Eu3MoO6 [R-3]
functional: r2SCAN
net magnetic moment: 2.10 μB/atom

cubic Ta₂WFe [Fm3̄m, #225]
functional: r2SCAN
net magnetic moment: 0.00 μB/atom

tetragonal La₅Rh₁₅B₄ [P4/mmm, #123]
functional: r2SCAN
net magnetic moment: 0.05 μB/atom

monoclinic La₈FePd₂ [C2/m, #12]
functional: r2SCAN
net magnetic moment: 0.00 μB/atom

orthorhombic CsAgNiF₅ [Imma, #74]
functional: r²SCAN+U
net magnetic moment: 0.12 μB/atom

rhombohedral Na₄LiCe₃O₈ [R3̄m, #166]
functional: r²SCAN+U
net magnetic moment: 0.06 μB/atom

hexagonal TiRhGa [P6₃/mmc, #194]
functional: r2SCAN
net magnetic moment: 0.00 μB/atom

monoclinic Nb₂VTe₄ [C2/m, #12]
functional: r2SCAN
net magnetic moment: 0.00 μB/atom

monoclinic Co₂Ni₃ [C2/m, #12]
functional: r2SCAN
net magnetic moment: 1.16 μB/atom

monoclinic NaCoPO₄ [P2₁/c, #14]
functional: r²SCAN+U
net magnetic moment: 0.00 μB/atom

MnNiAu [Cmcm]
functional: r2SCAN
net magnetic moment: 0.00 μB/atom

CeAc2CrO6 [Fm-3m]
functional: r²SCAN+U
net magnetic moment: 0.00 μB/atom

monoclinic Pb₂MgNpO₆ [C2/m, #12]
functional: r²SCAN+U
net magnetic moment: 0.00 μB/atom

monoclinic Li₂RuO₃ [C2/m, #12]
functional: r2SCAN
net magnetic moment: 0.00 μB/atom

rhombohedral Rb₄NaF₆ [R3̄c, #167]
functional: r2SCAN
net magnetic moment: 0.09 μB/atom

cubic CoSeS [P2₁3, #198]
functional: r2SCAN
net magnetic moment: 0.33 μB/atom

triclinic Ti₆Ni₅Pt [P1̄, #2]
functional: r2SCAN
net magnetic moment: 0.00 μB/atom

triclinic Lu₆IrBr₁₀ [P1̄, #2]
functional: r²SCAN+rVV10
net magnetic moment: 0.06 μB/atom

orthorhombic ZrTi₅Rh₆ [Cmmm, #65]
functional: r2SCAN
net magnetic moment: 0.17 μB/atom

trigonal SrMnAsO₆ [P312, #149]
functional: r²SCAN+U
net magnetic moment: 0.22 μB/atom

CoRuF6 [P1]
functional: r²SCAN+U
net magnetic moment: 0.00 μB/atom

tetragonal MoCr₅Si₂ [P4̄m2, #115]
functional: r2SCAN
net magnetic moment: 0.00 μB/atom

tetragonal Na₅Eu₄Si₄O₁₆F [I4̄, #82]
functional: r2SCAN
net magnetic moment: 0.80 μB/atom

KNiOs2O8 [C2/m]
functional: r²SCAN+U
net magnetic moment: 0.00 μB/atom

monoclinic Tl₂TaCl₄F₂ [C2/m, #12]
functional: r²SCAN+rVV10
net magnetic moment: 0.00 μB/atom

monoclinic Tl₃Cr₂HfSe₆ [C2/m, #12]
functional: r2SCAN
net magnetic moment: 0.58 μB/atom

orthorhombic SrTiH₅ [Pnma, #62]
functional: r2SCAN
net magnetic moment: 0.00 μB/atom

triclinic Ni₅(PO₄)₄ [P1̄, #2]
functional: r²SCAN+U
net magnetic moment: 0.00 μB/atom

triclinic Ti₄Nb₂Mo [P1̄, #2]
functional: r2SCAN
net magnetic moment: 0.00 μB/atom

monoclinic Ni₃RhCu [P2₁/m, #11]
functional: r2SCAN
net magnetic moment: 0.60 μB/atom

orthorhombic WMnCo [Imma, #74]
functional: r2SCAN
net magnetic moment: 0.00 μB/atom

tetragonal Cs₂MnAuBr₆ [I4/mmm, #139]
functional: r²SCAN+U+rVV10
net magnetic moment: 0.40 μB/atom